First-principles data

1. ZnS (zinc monosulfide) (F-43m, no. 216), Br on S's site at the intrinsic stacking fault on (111), defect charge of +1: PBEsol on r2SCAN geometries (remark: not checked against measurements) dopant segregation energy at the site closest to the fault plane, taken from the side of the polar fault with the lower dopant energy, negative values meaning segregation is favored -0.001 eV, minimum segregation energy over sites near the planar fault, for the side of the polar fault on which the defect has the lower energy, negative if bound to the fault -0.011 eV
2. HfN (hafnium(III) nitride) (Fm-3m, no. 225), Ga on Hf's site at the coherent twin boundary through the cations on (111): PBEsol on r2SCAN geometries (remark: not checked against measurements) segregation energy at the site closest to the fault plane (negative = bound) 0.807 eV, segregation energy at the lowest-energy site near the fault (negative = bound) -0.063 eV
3. ZrN (zirconium(III) nitride) (Fm-3m, no. 225), Sc on Zr's site at the coherent twin boundary through the cations on (111): PBEsol on r2SCAN geometries (remark: not checked against measurements) segregation energy at the site closest to the fault plane (negative = bound) 0.376 eV, segregation energy at the lowest-energy site near the fault (negative = bound) -0.036 eV
4. SiC (carborundum) (P6₃mc, no. 186), O on Si's site at the quadruple Shockley stacking fault (4,4) on (0001), 4H stacking, Zhdanov indices ordered towards the Si face, total charge 0 e: PBEsol on rescaled r2SCAN geometries (VASP) (remark: not checked against measurements) E_seg (site nearest the SF plane vs. bulk h site, negative = bound) -0.010 eV
5. Ta_Si in ScSi(010) (Sc-terminated, site depth 2.1 Å), unit-cell axes c < a < b, Ta not retained on the lattice site: rev-vdW-DF2 (remark: this method missed its lab check on pure metals; a host atom moved far off its site; reference state: run without spin, though it may be magnetic) E_segr from a like site at 5.4 Å depth to this site (negative if exothermic) -0.57 eV
6. Sn in place of one Ti atom 2.2 Å below the Ti(0001) surface: RPBE on rescaled rev-vdW-DF2 geometries (remark: the same calculation in rev-vdW-DF2 missed its lab check on pure metals; magnetic, but relaxed without spin; reference state: magnetic, but relaxed without spin) E_segr from a like site at 4.5 Å depth to this site (negative if exothermic) 0.37 eV
7. N-terminated ε-TaN(10-11) with one Ta atom 0.6 Å below the surface replaced by In, optimized geometry has In off its nominal site: BEEF-vdW on rescaled rev-vdW-DF2 geometries (remark: the same calculation in rev-vdW-DF2 missed its lab check on pure metals; reference state: metastable, as a structure with a displaced host atom lies lower) E_segr from a like site at 3.7 Å depth to this site (negative if exothermic) -4.09 eV
8. AlSb (aluminium antimonide) (F-43m, no. 216), interstitial Cu at the intrinsic stacking fault on (111), defect charge of +1: HSE06 on r2SCAN geometries (VASP) (remark: not checked against measurements; uncertain by about 0.005 eV from the potential step across the fault) minimum segregation energy over sites in the planar fault, for the side of the polar fault on which the defect has the lower energy, negative if bound to the fault -0.053 eV
9. substitutional Ir at the Si site 0.6 Å below the Co/Si-terminated CoSi(100) surface: BEEF-vdW on rescaled rev-vdW-DF2 geometries (remark: the same calculation in rev-vdW-DF2 missed its lab check on pure metals) E_segr from a like site at 4.4 Å depth to this site (negative if exothermic) -0.71 eV
10. one Si_Ti substitutional defect at 0.2 Å depth under the TiN(100) surface: r2SCAN+rVV10 on rescaled rev-vdW-DF2 geometries (remark: the same calculation in rev-vdW-DF2 missed its lab check on pure metals; reference state: run without spin, though it may be magnetic) E_segr from a like site at 4.2 Å depth to this site (negative if exothermic) -0.29 eV